DFT results

Calculations on Cu4O3 (I4_1/amd) with r2SCAN yield an rms vibrational amplitude of copper along a single axis at T = 298 K of 0.107 Å and an rms vibrational amplitude of oxygen along a single axis at T = 298 K of 0.098 Å.
With r²SCAN + SOC, we obtain for n-type conduction in RbNdSe2 (R-3m) a maximum PF/τ at 300 K of 12 ×10¹⁰ W/(m K² s), a maximum PF/τ at 600 K of 33 ×10¹⁰ W/(m K² s) and a maximum PF/τ at 900 K of 59 ×10¹⁰ W/(m K² s).
Calculations on Nb2O2F3 (C2/c) with r2SCAN yield a mean linear expansion coefficient α at 100 K of -0.2 ppm/°C, a mean linear expansion coefficient α at 200 K of 1.8 ppm/°C, a mean linear expansion coefficient α at 300 K of 3.1 ppm/°C, a mean linear expansion coefficient α at 400 K of 3.8 ppm/°C, a mean linear expansion coefficient α at 500 K of 4.1 ppm/°C and a mean linear expansion coefficient α at 700 K of 4.5 ppm/°C.
With r²SCAN + SOC, we obtain for Bi4As2S3 (P-3m1) (remark: The undoped crystal's own electrons and holes change the coefficient by 10 μV/K or more up to 10¹⁹ per cm³ at 300 K, up to 10²⁰ at 600 K and up to 10²⁰ at 900 K, and the second set's often at heavier doping and lower temperature too. Those values hang on the gap, and on giving electrons and holes the same relaxation time. r2SCAN usually makes a gap too narrow. HSE06 gives these bands a gap of 0.10 eV) a σ_a/τ (undoped, 300 K) of 1.5 ×10¹⁸ per Ω m s, a σ_a/τ (undoped, 600 K) of 4.7 ×10¹⁸ per Ω m s, a σ_a/τ (undoped, 900 K) of 8.6 ×10¹⁸ per Ω m s, a relaxation-time-normalized electrical conductivity of the undoped crystal parallel to the c axis at 300 K of 0.11 ×10¹⁸ per Ω m s, a relaxation-time-normalized electrical conductivity of the undoped crystal parallel to the c axis at 600 K of 0.62 ×10¹⁸ per Ω m s and a relaxation-time-normalized electrical conductivity of the undoped crystal parallel to the c axis at 900 K of 1.4 ×10¹⁸ per Ω m s.
With r2SCAN, we obtain for pseudowollastonite-type BaGeO3 (C2/c) an energy above the convex hull of 0.0 meV atom⁻¹, a cohesion energy of 5.39 eV/atom and a calculated density of 4.68 g/cm3. As measured, BaGeO3 (hexagonal) has a density of 4.73 g/cm³.
With r2SCAN, we obtain for Cu3PS4 (I-42m) an rms vibrational amplitude of copper along a single axis at T = 298 K of 0.119 Å, an rms vibrational amplitude of phosphorus along a single axis at T = 298 K of 0.080 Å and an rms vibrational amplitude of sulfur along a single axis at T = 298 K of 0.090 Å.
Calculations on AcOBr (P4/nmm) (at 300 K) with r2SCAN yield a 100 × F_cubic/F_harmonic at classical thermal displacements of 14, a 4ph percentage of the scattering rate of heat-carrying modes of 12 and a percentage of κ_lat carried by phonon coherences of 2.
With HSE06 + SOC, we obtain for valence-band holes in AlTaO4 (Pnc2) a thermoelectric power at 900 K and a carrier density of 1e+18 cm⁻³ of 771 μV/K, a thermoelectric power at 900 K and a carrier density of 1e+19 cm⁻³ of 572 μV/K, a thermoelectric power at 900 K and a carrier density of 1e+20 cm⁻³ of 375 μV/K and a thermoelectric power at 900 K and a carrier density of 1e+21 cm⁻³ of 187 μV/K.
Calculations on 2H-SiC (P63mc) with r2SCAN yield a static relative permittivity of 10. Experiment gives SiC (4H, P63mc) a static permittivity of 10 (300 K).
With r2SCAN, we obtain for Cu4TiTe4 (I-42m) (at 300 K) an a-axis lattice thermal conductivity of 4.0 W m⁻¹ K⁻¹, a phonon thermal conductivity along b of 4.0 W m⁻¹ K⁻¹ and a c-axis phonon thermal conductivity k_ph of 3.4 W m⁻¹ K⁻¹.
Calculations on Ag6SeF12 (R-3) with r2SCAN (remark: has imaginary modes) yield a min. phonon freq. (imag. as negative) of -132 1/cm.
Calculations on valence-band holes in SrZrV2O8 (P-3m1) with HSE06 + SOC yield a thermoelectric power at 900 K and a carrier density of 1e+18 cm⁻³ of 781 μV/K, a thermoelectric power at 900 K and a carrier density of 1e+19 cm⁻³ of 583 μV/K, a thermoelectric power at 900 K and a carrier density of 1e+20 cm⁻³ of 387 μV/K and a thermoelectric power at 900 K and a carrier density of 1e+21 cm⁻³ of 206 μV/K.
Calculations on the Ge 3d level in K2NiF4-type Ca2GeO4 (reference: germanium, in space group 227) with r2SCAN yield an E_B referred to the valence-band maximum (VBM) of 28.87 eV, a core-level ΔE_b of -0.49 eV, an initial-state component of the XPS chemical shift of -1.39 eV and a final-state screening contribution to the chemical shift of 0.90 eV.
Calculations on Bi3InS6 (R3m) with r²SCAN + SOC (remark: The undoped crystal's own electrons and holes change the coefficient by 10 μV/K or more up to 10¹⁸ per cm³ at 600 K and up to 10¹⁹ at 900 K, and the second set's often at heavier doping and lower temperature too. Those values, of which some even have their sign reversed, hang on the gap, and on giving electrons and holes the same relaxation time. r2SCAN usually makes a gap too narrow. HSE06 gives these bands a gap of 0.81 eV) yield a ratio of electrical conductivity to relaxation time at 300 K without doping of 1.5e-05 ×10¹⁸ per Ω m s, a ratio of electrical conductivity to relaxation time at 600 K without doping of 0.012 ×10¹⁸ per Ω m s and a ratio of electrical conductivity to relaxation time at 900 K without doping of 0.15 ×10¹⁸ per Ω m s.
Calculations on rocksalt ScSe with r2SCAN yield a lattice vibrational free energy at 50 K of 28 meV atom⁻¹, a lattice vibrational free energy at 100 K of 24 meV atom⁻¹, a lattice vibrational free energy at 200 K of 3 meV atom⁻¹, a lattice vibrational free energy at 298 K of -28 meV atom⁻¹, a lattice vibrational free energy at 600 K of -168 meV atom⁻¹ and a lattice vibrational free energy at 1000 K of -413 meV atom⁻¹.
With r²SCAN+rVV10, we obtain for BiSe2 (C2/m) (at 300 K) an a-axis lattice thermal conductivity of 1.2 W m⁻¹ K⁻¹, a phonon thermal conductivity along b of 3.1 W m⁻¹ K⁻¹ and a c-axis phonon thermal conductivity k_ph of 1.3 W m⁻¹ K⁻¹.